Calculated properties

crystal, case, method, average Dy–O bond length [Å], average Dy–N bond length [Å], minimum intermolecular C–H distance [Å], minimum intermolecular F–H distance [Å], closest intermolecular C···C contact [Å]
solid Dy(C10H10F7O2)3(phen) (C10H10F7O2 has SMILES CC(C)(C)C(=O)C=C([O-])C(F)(F)C(F)(F)C(F)(F)F), "crystalline molecular solid, P21/c symmetry, primitive-cell Z = 4", rev-vdW-DF2, 2.316, 2.563, 2.76, 2.51, 3.43